- monoclinic HfO2 (P21/c), Ca on Hf's site next to F on O's site, charge 0, spin 1/2, on the O site with 3 Hf at a mean 2.08 Å, about C1 symmetry, nucleus: Hf with 7 O at 2.04 to 2.26 Å, 4.01 Å from the atom with the most spin: PBEsol on HSE06 geometries (remark: this charge is never the stable one; the isotropic part lacks core polarization) A_iso(¹⁷⁷Hf) 3.50 MHz, ¹⁷⁷Hf dipolar HFC A_dip (A∥ = A_iso + 2A_dip) 4.13 MHz